First-principles data

Formula  System  Functional  Remark  Result
As on Ga's site near the interface of Al2O3 on As-terminated In0.5Ga0.5As(001)  5.4 Å into the In0.5Ga0.5As from interface 2, the lower As-terminated (001) face of In0.5Ga0.5As against Al2O3, at a site bonded to 4 As  HISS  one site in one model; one charge is only metastable; not converged with the cell's size; the same calculation in HSE06 missed its lab check  transition level above valence band of In0.5Ga0.5As (0/-2) 1.02 eV
P on In's site near the interface of pseudomorphic In0.5Ga0.5As on InP(001)  1.0 Å into the InP from interface 1, at a site bonded to 2 As + 2 P  TASK  one site in one model; one charge is only metastable; the same calculation in HSE06 missed its lab check  transition level above valence band of In0.5Ga0.5As (0/-1) 1.02 eV